DFT results

- α-cristobalite SiO2(101) with 4.9 single silanols per nm², band of the Si-O stretch of OH bonded to Si (mixed with the motion of the slab's own bonds; the lower in wavenumber of 2 such; one mode per cell) at the reacting site before the step O-HfCl3* + N2H4 → O-HfCl2(NHNH2)* + HCl (earlier: HfCl4 binds at O-H and loses Cl as HCl), 1.6 nm² cell: DFT-PBEsol (remark: not checked against measurements; rough, from few k-points) infrared band strength per cell, summed over the two in-plane axes 120 km/mol